{"formula": "bare Si(100), with buckled dimers (p(2×2))", "case": "surface Si atom (bonded to 3 Si, and to Cl of the adsorbate; 0.4 Å below the adsorbate-free surface's top heavy atom; one of 2 alike) beside reacted TaCl5 (split into Cl4Ta (on Si) and Cl (on Si)), coverage 0.85 per nm²", "xc": "HSE06 ΔSCF on r²SCAN+rVV10 geometries", "remark": "its lab check passed, but had no case like this; other products may be lower", "BE(Si 2p3/2) relative to E_vac of the surface prior to adsorption (single-line experimental calibration) [eV]": 105.20, "Si 2p3/2 core-level shift with respect to the substrate line [eV]": 0.90}